Task: estimate the PBE0-D3(BJ) result for gaseous PbH3.
Answer: Pb-H bond distance, center to ligand 1.774 angstrom, q(Pb) of the central atom, IAO 0.32 e and atoms-in-molecules (AIM) charge of the central Pb atom 0.76 e